## PtSc7Sb3Te3 (space group R3), (12-32) slab
RPBE results
adsorption energy of atomic hydrogen at the GGA-RPBE level: -0.41 eV

## AlIn2K2CsSe6 (space group C2)
r²SCAN+rVV10 results
calculated minimum vertical gap between the valence and conduction bands: 2.19 eV